First-principles data

amorphous Si0.52H0.48 (1.769 g/cm3) by r2SCAN with HSE06's shift (remark: a learned potential made the glass; this method failed a lab check: refractive index) -> refractive index n at λ = 633 nm 2.872